Calculated properties

Calculations on YScPt2Ga10 [Pmmm] with PET-OMat-S (machine-learned potential) yield a ΔH<sub>f</sub> of -0.54 eV atom⁻¹.